Calculated properties

Pd1 Se1 Te1 in P3̄m1, superlattice, 4/4 stacking by LDA → DOS near EF (about ±0.4 eV) 0.433 states/eV per atom